Co4Ga3Ge (space group R-3m, rhombohedral) by hybrid DFT (HSE06) (remark: doubtful) => atomic volume 12 A^3/atom
Si2H8N2 (space group P2_1/c, monoclinic) by r2SCAN+D3(BJ) => atomic volume 10 A^3/atom
Cd2BiSbO6 (space group R-3, rhombohedral) by B3PW91 => calculated E_gap 3.7 eV
In4N2PAs (space group Pmm2, orthorhombic) by hybrid DFT (HSE06) => calculated E_gap 0.0 eV